Simulation summary

## MoRu (11-20) surface (P-6m2), d_slab = 8.2 Å
PET-OMat-S (machine-learned potential) results
specific surface energy: 2.6 J/m2

## ordered ZnS0.6Se0.2Te0.2 (100) surface (Imm2), d_slab = 7.9 Å
DFT (PBEsol) results
specific surface energy: 0.4 J/m2

## PtInGa (110) surface (F-43m), d_slab = 8.7 Å
PET-OMat-S (machine-learned potential) results
specific surface energy: 0.7 J/m2

## LaFeSi (P4/nmm), (100) surface, 8.1 Å film
DFT (r2SCAN) results
remark: doubtful
specific surface energy: 1.5 J/m2

## ordered Hf0.5Zr0.5O2 (001) surface (P21), d_slab = 10.6 Å
PET-OMat-S+D3(BJ) (machine-learned potential) results
specific surface energy: 2.5 J/m2

## rhombohedral nickel subsulfide (10-11) surface, d_slab = 12.0 Å
DFT (PBEsol) results
specific surface energy: 0.9 J/m2

## Cs2PtC2 (11-20) surface (P-3m1), d_slab = 11.5 Å
DFT-LDA results
remark: doubtful: it includes the strain energy of another functional's geometry
specific surface energy: 0.3 J/m2

## rhombohedral antimony (11-20) surface, d_slab = 6.6 Å
DFT (r2SCAN) results
remark: doubtful: it includes the strain energy of another functional's geometry
specific surface energy: 0.4 J/m2

## CoAl6 (I4/mmm), (100) surface, 4.2 Å film
SevenNet-l3i5 (machine-learned potential) results
specific surface energy: 1.3 J/m2

## PtPdSi2 (010) surface (Pmc21), d_slab = 11.9 Å
MACE-MPA-0 (machine-learned potential) results
specific surface energy: 1.7 J/m2

## ordered Hg0.25Zn0.75S (010) surface (Cm), d_slab = 3.9 Å
PET-OMat-S (machine-learned potential) results
specific surface energy: 0.2 J/m2

## ordered Al0.75Ga0.25P (010) surface (Cm), d_slab = 9.6 Å
DFT (PBE) results
remark: doubtful: it includes the strain energy of another functional's geometry
specific surface energy: 0.8 J/m2

## NbIrSi (001) surface (Pnma), d_slab = 14.5 Å
PET-OMAD-S (machine-learned potential) results
specific surface energy: 2.9 J/m2

## CoPd (11-20) surface (R-3m), d_slab = 5.4 Å
DFT (PBE) results
specific surface energy: 1.7 J/m2

## CaGa2 (10-10) surface (P63/mmc), d_slab = 11.7 Å
DFT (PBE) results
remark: doubtful: the cells may differ in a second way, such as a distortion that only some of them made, so their differences needn't come from the stated change
specific surface energy: 1.1 J/m2

## TiO2(B) (C2/m), (100) surface, 17.6 Å film
SevenNet-0+D3(BJ) (machine-learned potential) results
specific surface energy: 1.0 J/m2
experimental value: TiO2 (rutile, P42/mnm): mean surface energy 2.2 J/m² (anhydrous surface)

## Rh2CdPb3 (110) surface (Fmm2), d_slab = 5.0 Å
DFT (PBE) results
specific surface energy: 0.7 J/m2

## β-iron tetraphosphide (001) surface (C2/c), d_slab = 19.2 Å
DFT (PBEsol) results
remark: doubtful
specific surface energy: 1.0 J/m2

## ScVGe2 (100) surface (Pmn21), d_slab = 5.6 Å
DFT-LDA results
remark: doubtful: it includes the strain energy of another functional's geometry
specific surface energy: 1.6 J/m2

## tantalum pentoxide (Ta2O5) (Cmmm), (010) slab, d_slab = 13.1 Å
PET-OMat-S (machine-learned potential) results
specific surface energy: 0.6 J/m2

## ZrS2 (P21/c), (010) surface, 12.7 Å film
MACE-MPA-0 (machine-learned potential) results
specific surface energy: 0.8 J/m2

## ZrNbN2 (P-6m2), (11-20) surface, 4.6 Å film
DFT (PBEsol) results
specific surface energy: 2.7 J/m2

## CaSn (Cmcm), (010) surface, 5.6 Å film
DFT (PBEsol) results
remark: doubtful: it includes the strain energy of another functional's geometry
specific surface energy: 0.5 J/m2

## LaNi2As2 (P4/nmm), (100) surface, 8.4 Å film
DFT (PBE) results
remark: doubtful: it includes the strain energy of another functional's geometry
specific surface energy: 0.9 J/m2